Q: What does LDA give for monoclinic Hg4SnGeSe8 (space group C2, monoclinic) (remark: doubtful: it includes the strain energy of another functional's geometry)?
A: The alloy formation enthalpy from the I-4 parent compounds Hg2SnSe4 and Hg2GeSe4 is 2.393 meV atom⁻¹.